HfZrO4 in Pc, Co on Hf's site, polar orthorhombic phase, Hf and Zr in alternate (001) planes, charge -2, spin 3/2, about C1 symmetry, nucleus: Co with 6 O at 2.08 to 2.28 Å, part of the defect and with the most spin
functional: DFT-HSE06
remark: transition-metal guests' couplings missed their lab check; the orbital term is left out, and may be large
isotropic ⁵⁹Co hyperfine coupling a: -168 MHz
axial ⁵⁹Co hyperfine coupling b (A∥ = a + 2b): -9.19 MHz

TiN (titanium mononitride) in Fm3̄m, #225, Sc in solid solution, rich limits from the elemental reference phases or the onset of spontaneous vacancy formation, neglecting secondary compound phases
functional: PBEsol on r2SCAN geometries
remark: the same calculation in r2SCAN missed its lab check
equilibrium activation energy of diffusion by Ti vacancies, from its most stable site (Ti-rich): 6.49 eV
equilibrium activation energy of diffusion by Ti vacancies, from its most stable site (N-rich): 3.95 eV

bare Mo(110), band of the symmetric Mo-N stretch of NH bonded to two Mo and N (mixed with the skeletal bend at NH bonded to two Mo and N; one mode per cell) at the reacting site after the step N2H4 → NHNH2* + H* (N2H4 dissociates at a bond to H), 1.1 nm² cell
functional: DFT-PBEsol
remark: the product may have lower forms
mean length of the stretching bonds: 2.140 Å

the second transition state in the aqueous cleavage of the Si-F bond of Si(OH)3-F by acid hydrolysis with H3O⁺, no further explicit waters, etchant at 1 mol/L, associative path; at this point: Si-F breaks and H transfer
functional: ωB97M-V/SMD//B3LYP-D4
Si-F Wiberg bond order (bond to the leaving group): 0.26
intrinsic atomic orbital charge on the central Si: 1.99 e
intrinsic atomic orbital charge on the leaving F: -0.55 e

diffusion of the interstitial H along the Σ5 (310)[001] symmetric tilt grain boundary in diamond-cubic Si, defect charge state -1
functional: DFT-r2SCAN
remark: not checked against measurements; no finite-size charge correction; a filled level lies in the conduction band, so the defect's own charge may not be the cell's
migration barrier (along [1-30]): 0.88 eV
migration barrier in the easiest direction minus the bulk's: 0.11 eV

beta-Ga2O3 in C2/m, Ca on Ga's site next to Ge on Ga's site, charge +1, spin 1/2, on the Ga site with 4 O at a mean 1.84 Å and the Ga site with 6 O at a mean 2.00 Å, about C1 symmetry, nucleus: Ga with 6 O at 1.93 to 2.07 Å, 2.07 Å from the atom with the most spin
functional: DFT-HSE06
quadrupole coupling eQVzz/h of ⁶⁹Ga: 14.8 MHz
field-gradient asymmetry η: 0.83
net spin on the atom (in its Voronoi cell): -0.005 electrons
net s spin on the atom (in its PAW sphere): -0.003 electrons
net p spin on the atom (in its PAW sphere): -0.005 electrons

bixbyite In2O3 in Ia-3, Te on O's site, charge +1, spin 1/2, about C1 symmetry, nucleus: In with 6 O at 2.16 to 2.21 Å, 5.2 Å from the atom with the most spin
functional: PBEsol on HSE06 geometries
remark: this charge is never the stable one; the isotropic part lacks core polarization
isotropic ¹¹⁵In hyperfine coupling a: 102 MHz
axial ¹¹⁵In hyperfine coupling b (A∥ = a + 2b): 1.53 MHz

reaction Ir(C2H4)2(acac)* → Ir(CH3C(O)CC(CH3)O)(C2H4)2* + H* on Ir(111) precovered with 5.6 CO per nm², 1.61 nm² cell, acac: acetylacetonate
functional: harmonic transition-state theory on rev-vdW-DF2
remark: this method missed its lab check on clean surfaces' barriers; the barrier may be too high, as the path starts above the reactants' lowest state; may be too fast, as any rise to the separated fragments isn't counted
log10 of the forward rate constant in s⁻¹ (200 °C): 4.6
log10 of the forward rate constant in s⁻¹ (300 °C): 6.0
log10 of the forward rate constant in s⁻¹ (400 °C): 6.9
log10 of the reaction probability per collision from the gas (300 °C, if the layer doesn't block it): -0.6

the second transition state in the aqueous cleavage of the In-As bond of In(OH)2(H2O)-AsH2 (a cluster model of InAs) by acid hydrolysis with H3O⁺, 2 further explicit waters, etchant at 1 mol/L, hydrolysis; at this point: In-As breaks
functional: B3LYP-D4/C-PCM
In-As distance (bond to the leaving group): 3.564 Å
magnitude of the imaginary frequency: 46 cm-1

amorphous Ga-Zn mixed oxide with a molar Ga-to-Zn ratio of 5:1, O atom (neighbours Ga at 1.83 Å (which has 4 O), Zn at 1.91 Å (4 O), Ga at 1.91 Å (5 O)), pristine structure from quench run 3
functional: r2SCAN ΔSCF
remark: not checked against measurements; a learned potential made the glass
core-level O 1s binding-energy shift (relative to its element's mean in the defect-free film): -0.30 eV

amorphous In-Ga oxide (In:Ga = 2:1), Ga atom (bonded to 4 O at 1.84 to 1.87 Å), defect-free, quenched sample 3
functional: r2SCAN with semicore states
remark: such values missed their lab check; a learned potential made the glass
quadrupole coupling C_Q of ⁷¹Ga: 19.6 MHz

antiparallel bilayer of GaSe-type AlSe on GaSe midway between AbbA BaaB and AbbA CbbC stacking, site order bottom to top, uppercase = anion, coherently strained layers
functional: HSE06-D3(BJ) on r2SCAN+rVV10 geometries
remark: not checked against measurements
electrostatic potential step (vacuum above minus below): 21.3 mV

amorphous W₃₆Si₂₄C₄₀ (a-W₃₆Si₂₄C₄₀), formed by rapid cooling of the melt
functional: r2SCAN on PBEsol geometries
remark: some light atoms bonded to each other; a learned potential made the glass
density of states at the Fermi level: 0.31 states/(eV atom)

N at an O site in the (101) twin boundary of the monoclinic HfO₂ polymorph, substituting on the most compressed O site, charge -1, one solute atom per 0.82 nm²
functional: DFT-r2SCAN
remark: not checked against measurements; no finite-size charge correction
segregation energy from a substitutional site in bulk HfO2 (negative if bound): 0.13 eV

amorphous oxide with a metal composition of In:Ga:Zn = 2:1:1, Ga atom (bonded to 4 O; 3.57 Å from the defect) at an O vacancy (charge +2; the missing O was bonded to 3 In and 1 Zn; nearest metals In at 2.2 Å, In at 2.4 Å, In at 2.4 Å, Zn at 2.9 Å and Ga at 3.5 Å)
functional: DFT-r2SCAN
remark: not checked against measurements; a learned potential made the glass; includes a lasting rearrangement of the glass; without the cell's charged background, about 0.2 eV higher per unit of positive charge; with the core hole its sign may differ
initial-state Ga 1s binding-energy shift (relative to its element's mean in the defect-free film): -0.14 eV
initial-state Ga 1s binding-energy shift (relative to the same atom without the defect): 0.14 eV

dimerized Ge(100)-(2×1) with one terminal Ge-H bond per dimer atom, etch step (*Ge)2GeBr2 → the surface without it + GeBr2(g) (GeBr2 leaving; once the site has reacted with 1 HBr), simulation cell of 1.28 nm²
functional: HSE06-D3(BJ)//r2SCAN+rVV10 with a ωB97M-V cluster correction
remark: r2SCAN+rVV10 missed its lab check on desorption
reaction energy (to the separated products): 2.91 eV

SiH₂Cl₂* → SiH₂Cl* + Cl* on Si-terminated TaSi₂(101̄2) with 9.2 Cl nm⁻² preadsorbed, in-plane cell area 1.53 nm²
functional: r2SCAN+rVV10//rev-vdW-DF2
remark: the same calculation in rev-vdW-DF2 missed its lab check on clean surfaces' barriers; the layer has a lower arrangement that the search missed; the surface itself rearranges; counts from the reactant's rearranged layer; the top may be too high, as its layer is in a higher form than the reactant's; may include a further rebuilding of the surface; the layer is metastable; only an estimate, as no saddle converged; it binds differently on the clean surface
energy of the transition state less that on the clean surface, both relative to the gas: 3.33 eV

hexagonal gallium(III) nitride, scandium at the gallium position neighboring fluorine at the nitrogen position (ScGa–FN), energetically preferred configuration in each charge state
functional: DD-r2SCAN
remark: not checked against measurements
lowest principal value of the elastic dipole (positive if it expands the crystal) (charge 0): 9.6 eV
middle principal value of the elastic dipole (positive if it expands the crystal) (charge 0): 11.4 eV
highest principal value of the elastic dipole (positive if it expands the crystal) (charge 0): 16.2 eV

*CH₃OH → *CH₃O + *H on PF₃*-precovered Rh(111), 3.0 PF₃* nm⁻², in-plane cell area 1.01 nm²
functional: RPBE//rev-vdW-DF2
activation barrier from the adsorbed reactant: 0.97 eV
reverse activation barrier from the separately adsorbed products: 0.86 eV
energy of the transition state less that on the clean surface, both relative to the gas: 0.04 eV

α-silicon nitride, aluminum interstitial (Alᵢ)
functional: DFT-HSE06
remark: a lower state may be missing; a charge may not be stable; an unsure finite-size correction; the carriers may be the host's own; the host's gap may be too narrow; this method missed its lab check
transition level above valence band (-3/-5): 5.88 eV
transition level below conduction band (-3/-5): 0.26 eV

4H-SiC(0001) with single-bilayer steps and hydrogen passivation everywhere but the reaction site, reaction SiH3Cl(g) → SiH3* + Cl* (dissociative adsorption) at two neighbouring atoms of a step's edge (bare C and bare C), A = 2.62 nm² per surface cell
functional: RPBE//r2SCAN+rVV10
remark: not checked against measurements
adsorption energy before reaction (negative if bound): 0.15 eV
reaction energy (from the separated reactants to the product): -0.86 eV

Ag interstitial in a-Ru₇₂B₂₈, initially placed in the largest voids and relaxed, averaged over sites
functional: RPBE on r2SCAN geometries
remark: not checked against measurements; a learned potential made the glass
solution energy (against bulk Ag): 2.23 eV
solution energy at the easiest hop's saddle (against bulk Ag): 4.23 eV

amorphous In-Ga-Zn oxide (In:Ga:Zn = 5:1:3), In atom (bonded to 6 O at 2.04 to 2.41 Å), defect-free, quenched sample 5
functional: LAK on r2SCAN geometries
remark: such values missed their lab check, which had only other elements; a learned potential made the glass
quadrupole coupling C_Q of ¹¹⁵In: 292 MHz

amorphous Ga-Zn oxide (Ga:Zn = 1:2), O atom (bonded to 4 Zn; 3.81 Å from the defect) at interstitial H (charge +1; as a hydroxyl; nearest metals Zn at 2.3 Å, Zn at 2.5 Å, Ga at 2.6 Å, Zn at 2.8 Å and Zn at 2.9 Å)
functional: HSE06 on r2SCAN geometries
remark: such values missed their lab check; a learned potential made the glass
quadrupole coupling C_Q of ¹⁷O: 3.90 MHz

cubic yttria in Ia3̄, #206, interstitial oxygen (Oᵢ), μ_tot(q = -1) = 1 μB, μ_tot(q = -2) = 0 μB
functional: HISS
remark: one charge is never the lowest (negative U); the host also self-traps holes; such barriers missed their lab check, and real ones can be far lower
Marcus capture barrier (hole capture at charge -2): 0.05 eV

rhombohedral antimony(III) telluride in R3̄m, #166, rhenium at the antimony position (ReSb), μi = μi(pure element) for every species
functional: rev-vdW-DF2 with HSE06 band edges
remark: an unsure finite-size correction; not checked against measurements
formation energy with Fermi level in mid gap: 2.07 eV
most stable charge with Fermi level in mid gap: 0.00 e

orthorhombic Hf0.5Zr0.5O2 between W(001) electrodes with 6.0 more O per nm², O atom (bonded to 2 Zr at 2.13 to 2.23 Å and 2 Hf at 2.16 to 2.23 Å; 2.8 Å from the defect's centre; 4.1 Å into the orthorhombic Hf0.5Zr0.5O2 from the electrode's outer plane that the polarization points towards) at interstitial F (2.5 Å into the orthorhombic Hf0.5Zr0.5O2 from the electrode's outer plane that the polarization points towards) in a stack
functional: PBEsol ΔSCF on r2SCAN geometries
remark: atoms' shifts narrowly missed their lab check; one small model of the interface; the stack has a lower, rebuilt form; includes a wider rearrangement of the stack
core-level O 1s binding-energy shift (relative to the same atom without the defect): -0.37 eV
initial-state part of the O 1s shift (relative to the same atom without the defect): -0.42 eV
final-state (screening) part of the O 1s shift (relative to the same atom without the defect): 0.05 eV

tetragonal germania, molybdenum interstitial (Moᵢ)
functional: DFT-HSE06
remark: this charge state isn't settled
distance from the Mo atom to its nearest neighbour, O (charge +6): 1.75 Å
distance from the Mo atom to its nearest neighbour, O (charge +5): 1.75 Å
distance from the Mo atom to its nearest neighbour, O (charge +4): 1.82 Å
distance from the Mo atom to its nearest neighbour, O (charge +3): 1.89 Å
distance from the Mo atom to its nearest neighbour, O (charge +2): 1.95 Å

Si–Si bond rupture in aqueous medium with HF₂⁻ as the etching species (silicon represented by the cluster Si(OH)₃–SiH₂SiH₃), microsolvated by 3 extra waters, 1 mol/L etchant, associative route
functional: PBE0-D3(BJ)/SMD//B3LYP-D4
remark: this method missed its lab check
Gibbs energy of the reactant complex relative to the separated reactants (25 °C): 6.0 kJ/mol
Gibbs energy of the first transition state relative to the separated reactants (Si-F forms, 25 °C): 55.4 kJ/mol
Gibbs energy of the intermediate relative to the separated reactants (adduct, 25 °C): 29.3 kJ/mol
Gibbs energy of the second transition state relative to the separated reactants (Si-Si breaks and H transfer, 25 °C): 50.4 kJ/mol
Gibbs energy of the product complex relative to the separated reactants (25 °C): -89.3 kJ/mol

TiSi (titanium monosilicide) in Pnma, #62, vacancy-mediated iron diffusion, on the Ti site, paired with a V_Ti, axes b < c < a
functional: DFT-r2SCAN
remark: not checked against measurements; activation energies built on it missed their lab check
migration barrier (along [010]): 3.15 eV
upper bound on the migration barrier (in all three dimensions): 3.65 eV
top of the highest hop in which the guest moves (above the lowest guest-vacancy pair): 2.44 eV

corundum (aluminum oxide), zirconium at the aluminum position neighboring yttrium at the aluminum position (ZrAl–YAl), charge +1, atom: Zr with 6 O at 2.00 to 2.12 Å, part of the defect
functional: PBEsol ΔSCF on r2SCAN geometries
remark: such values missed their lab check, which had only other elements
core-level Zr 3d binding-energy shift (relative to Zr on Al's site at charge +1): -0.18 eV

gas-phase dissociative electron attachment e⁻ + V(NtBu)I3 → V(NtBu)I2 + I⁻
functional: PBE0-D3(BJ)//ωB97X-D3(BJ)
remark: not checked against measurements; the double hybrid and the other functionals disagree
thermochemical threshold energy at 0 K: -0.80 eV